Calculated properties

## β-gallium oxide, nearest-neighbor N(O)–Sn(Ga) pair, charge +1, spin 1/2, on the Ga site with 6 O at a mean 2.00 Å and the O site with 3 Ga at a mean 1.87 Å, about Cs symmetry, nucleus: Ga with 6 O at 1.93 to 2.09 Å, 3.42 Å from the atom with the most spin
hybrid DFT (HSE06) results
remark: the isotropic part lacks core polarization
⁶⁹Ga isotropic hyperfine coupling: -5.36 MHz
axial hyperfine coupling constant b of ⁶⁹Ga (with A∥ = a + 2b): 0.38 MHz

## wurtzite gallium nitride [P63mc], K(Ga), charge +1, spin 3/2, about Cs symmetry, nucleus: Ga with 4 N at 1.93 to 1.95 Å, 1.95 Å from the atom with the most spin, mean of 2 alike
DD-PBE0 on HSE06 geometries results
remark: a state with opposed spins is lower; the ground state is unsure; the isotropic part lacks core polarization
⁶⁹Ga isotropic hyperfine coupling: -28.4 MHz
axial hyperfine coupling constant b of ⁶⁹Ga (with A∥ = a + 2b): 0.46 MHz

## cubic gallium arsenide, nearest-neighbor Ga(As)–Zn(Ga) pair, charge 0, spin 1/2, about Cs symmetry, nucleus: Ga with 4 As at 2.45 to 2.46 Å, 6.16 Å from the atom with the most spin, mean of 2 alike
hybrid DFT (HSE06) results
remark: probably depends on the cell's size; the isotropic part lacks core polarization
⁶⁹Ga isotropic hyperfine coupling: 11.2 MHz
axial hyperfine coupling constant b of ⁶⁹Ga (with A∥ = a + 2b): 6.03 MHz

## zinc-blende GaP [F-43m], Ti on Ga's site, charge 0, spin 1/2, about D2 symmetry, nucleus: Ga with 4 P at 2.35 to 2.36 Å, 3.89 Å from the atom with the most spin, mean of 4 alike
DD-PBE0 on HSE06 geometries results
remark: the isotropic part lacks core polarization
⁶⁹Ga isotropic hyperfine coupling: 85.3 MHz
axial hyperfine coupling constant b of ⁶⁹Ga (with A∥ = a + 2b): 2.71 MHz